First-principles data

padmaite (PdBiSe), Ni substitutional on Pd (NiPd), sublattice concentration 1/8 by BEEF-vdW → DOS near EF (about ±0.4 eV) 0.429 states/eV per atom
LiAlO2 (I41/amd), (1 1 0) facet, 9.6 Å thick film by LAK → valence band maximum below the vacuum level 6.02 eV
Ni4Al (Imma) by hybrid DFT (HSE06) (remark: doubtful: it includes the strain energy of another functional's geometry) → ΔEf -0.29 eV/atom
LiZnCl3 (Cmc21), two-dimensional structure, 1L by r2SCAN+D3(BJ) → cleavage energy 0.21 J/m²
WMo3P6As2 (Cm), O substitutional on P (OP) (site 2 of 6), sublattice concentration 1/18 by BEEF-vdW (remark: doubtful: it includes the strain energy of another functional's geometry) → substitutional energy 0.34 eV
YPt2GaSi (P4/nmm) by DFT-PBEsol → lowest optical phonon frequency at Γ (imaginary shown as negative) 55.54 cm-1
hcp Er, (10-10) facet, 6.1 Å thick film by DFT (r2SCAN) → calculated energy gap 0.00 eV [measured: bulk Er (P63/mmc): band gap = 0 eV (a metal, no gap)]
AuBiAs (P213), (0 0 1) facet, 13.1 Å thick film by DFT-PBEsol → γ_surf 0.49 J/m²
MgTiIrRh (F-43m), neutral vacancy on the Ir sublattice (VIr), 32-atom simulation cell by r2SCAN+SOC → DOS near EF (about ±0.4 eV) 0.316 states/eV per atom
ScHf2Rh4Zn (R-3m), (10-10) facet, 3.9 Å thick film by DFT-PBEsol → DOS near EF (about ±0.2 eV) 0.612 states/eV per atom
Ta5Ru (Cmmm), (0 1 0) facet, 13.7 Å thick film by vdW-DF2 → work function Φ 4.92 eV
NiAl8 (I4/mmm), neutral vacancy on the Al sublattice (VAl) (next to 11 Al and 1 Ni), 27-atom simulation cell by hybrid DFT (HSE06) → DOS near EF (about ±0.4 eV) 0.381 states/eV per atom